Simulation summary

Task: estimate the MACE-MPA-0+D3(BJ) (machine-learned potential) result for a (010) slab of lithium tantalum oxide LiTaO$_{3}$ (Cmcm) (t$_{film}$ = 3.8 Å).
Answer: surface energy per unit area 2.99 J/m²

Task: estimate the DFT-PBEsol result for a (100) slab of In$_{4}$AlPAs$_{4}$ (I-4m2) (t$_{film}$ = 4.2 Å).
Answer: surface energy per unit area 0.52 J/m²

Q: What does MS1 give for a (001) slab of scheelite-type SrCrO$_{4}$ (t$_{film}$ = 9.2 Å) (remark: doubtful: it includes the strain energy of another functional's geometry)?
A: The surface energy per unit area is 0.37 J/m².

Q: What does PET-OMAD-S (machine-learned potential) give for the (11-20) surface of WAlN2 (P3m1) (7.5 Å film)?
A: The surface energy per unit area is 1.77 J/m².

Q: What does DFT (r2SCAN) give for a (100) slab of hafnium tungsten oxide HfWO$_{4}$ (P4/nmm) (t$_{film}$ = 7.1 Å) (remark: doubtful: the cells may differ in a second way, such as a distortion that only some of them made, so their differences needn't come from the stated change)?
A: The surface energy per unit area is 1.17 J/m².

Task: estimate the HISS result for a (11-20) slab of mercury zinc sulfide HgZn$_{3}$S$_{4}$ (P3m1) (t$_{film}$ = 9.6 Å) (remark: doubtful: it includes the strain energy of another functional's geometry).
Answer: surface energy per unit area 0.36 J/m²

Task: estimate the DFT-PBEsol result for a (11-20) slab of HfZrCS (R3m) (t$_{film}$ = 5.0 Å).
Answer: surface energy per unit area 2.54 J/m²

Task: estimate the PET-OMat-S (machine-learned potential) result for the (11-20) surface of TiVN (P3m1) (7.2 Å film).
Answer: surface energy per unit area 2.70 J/m²

Task: estimate the rev-vdW-DF2 result for the (110) surface of MnP-type PdSi (Pnma) (8.7 Å film) (remark: doubtful: it includes the strain energy of another functional's geometry).
Answer: surface energy per unit area 1.62 J/m²

Task: estimate the PET-OMat-S (machine-learned potential) result for a (010) slab of AgHgSI (P2$_{1}$2$_{1}$2$_{1}$) (t$_{film}$ = 7.6 Å).
Answer: surface energy per unit area 0.06 J/m²

Task: estimate the MACE-MPA-0 (machine-learned potential) result for a (10-11) slab of Pd-Cu-Sn compound PdCu$_{2}$Sn$_{4}$ (R-3m) (t$_{film}$ = 7.3 Å).
Answer: surface energy per unit area 0.52 J/m²

Q: What does vdW-DF-C09 give for a (11-20) slab of Co-Ni-Cu compound Co$_{2}$NiCu (P3m1) (t$_{film}$ = 7.4 Å) (remark: doubtful: it includes the strain energy of another functional's geometry)?
A: The surface energy per unit area is 3.21 J/m².

Task: estimate the DFT (r2SCAN) result for a (11-20) slab of indium tin telluride InSn$_{2}$Te$_{3}$ (P-3m1) (t$_{film}$ = 6.6 Å).
Answer: surface energy per unit area 0.35 J/m²

Q: What does DFT-PBEsol give for a (010) slab of hafnium zirconium nitride HfZrN$_{2}$ (Pmmn) (t$_{film}$ = 4.5 Å)?
A: The surface energy per unit area is 1.67 J/m².

Q: What does hybrid DFT (HSE06) give for a (11-20) slab of yttrium copper selenide YCuSe$_{2}$ (P3m1) (t$_{film}$ = 6.1 Å)?
A: The surface energy per unit area is 0.64 J/m².

Q: What does DFT-PBEsol give for the (100) face of InSeO3F (P2_1/m) (8.4 Å thick layer)?
A: The surface energy per unit area is 0.39 J/m².

Task: estimate the MACE-MPA-0 (machine-learned potential) result for a (0001) slab of iridium zinc germanide IrZn$_{2}$Ge (P6$_{3}$/mmc) (t$_{film}$ = 8.2 Å).
Answer: surface energy per unit area 1.05 J/m²

Q: What does DFT (LDA) give for a (100) slab of titanium vanadium arsenide TiVAs (P4/nmm) (t$_{film}$ = 8.9 Å) (remark: doubtful: it includes the strain energy of another functional's geometry)?
A: The surface energy per unit area is 2.40 J/m².

Q: What does PET-MAD-S 1.6 (machine-learned potential) give for a (010) slab of lead mercury telluride Pb$_{5}$HgTe$_{6}$ (C2/m) (t$_{film}$ = 6.8 Å)?
A: The surface energy per unit area is 0.50 J/m².

Q: What does DFT-PBEsol give for a (010) slab of nickel cobalt selenide NiCo$_{2}$Se$_{4}$ (C2/m) (t$_{film}$ = 7.1 Å)?
A: The surface energy per unit area is 0.80 J/m².

Task: estimate the MACE-MPA-0 (machine-learned potential) result for a (010) slab of hafnium niobium cobalt silicide HfNbCoSi$_{2}$ (C2/m) (t$_{film}$ = 5.7 Å).
Answer: surface energy per unit area 2.30 J/m²

Task: estimate the PBEsol+SOC result for the (100) surface of RbMoPO5Cl (P4/nmm) (6.5 Å film) (remark: doubtful: it includes the strain energy of another functional's geometry).
Answer: surface energy per unit area 0.16 J/m²

Task: estimate the DFT-PBEsol result for a (11-20) slab of manganese nickel fluoride MnNiF$_{6}$ (R-3) (t$_{film}$ = 9.9 Å).
Answer: surface energy per unit area 0.91 J/m²

Task: estimate the PET-OMat-S (machine-learned potential) result for a (11-20) slab of Ca$_{2}$NH (R-3m) (t$_{film}$ = 3.5 Å).
Answer: surface energy per unit area 0.87 J/m²

Q: What does r2SCAN+rVV10 give for the (100) surface of CaGa2Al2 (P4/nmm) (4.3 Å film) (remark: doubtful: it includes the strain energy of another functional's geometry)?
A: The surface energy per unit area is 1.00 J/m².

Q: What does HISS give for a (001) slab of Ag-In-Bi compound AgInBi (Immm) (t$_{film}$ = 17.6 Å) (remark: doubtful: it includes the strain energy of another functional's geometry)?
A: The surface energy per unit area is 0.58 J/m².

Q: What does HISS give for a (10-10) slab of Y-Zr-Zn compound Y$_{2}$ZrZn$_{3}$ (P-3m1) (t$_{film}$ = 12.6 Å) (remark: doubtful: it includes the strain energy of another functional's geometry)?
A: The surface energy per unit area is 1.40 J/m².

Task: estimate the MACE-MPA-0 (machine-learned potential) result for a (100) slab of Nb-Co compound NbCo$_{5}$ (Cmmm) (t$_{film}$ = 7.1 Å).
Answer: surface energy per unit area 2.43 J/m²

Q: What does hybrid DFT (HSE06) give for a (10-10) slab of Ti-Ir-Ni-Ga compound Ti$_{3}$Ir$_{2}$NiGa$_{3}$ (P-62m) (t$_{film}$ = 18.4 Å) (remark: doubtful: it includes the strain energy of another functional's geometry)?
A: The surface energy per unit area is 2.65 J/m².

Task: estimate the SG4 result for a (10-11) slab of Ag-Cu compound AgCu$_{8}$ (R-3) (t$_{film}$ = 3.8 Å) (remark: doubtful: it includes the strain energy of another functional's geometry).
Answer: surface energy per unit area 1.93 J/m²

Task: estimate the DFT (r2SCAN) result for the (001) surface of AgIn4 (I4/m) (9.8 Å film) (remark: doubtful: the cells may differ in a second way, such as a distortion that only some of them made, so their differences needn't come from the stated change).
Answer: surface energy per unit area 0.27 J/m²

Q: What does DFT (r2SCAN) give for a (101) slab of Zr-Au compound ZrAu (P4/mmm) (t$_{film}$ = 9.8 Å)?
A: The surface energy per unit area is 1.51 J/m².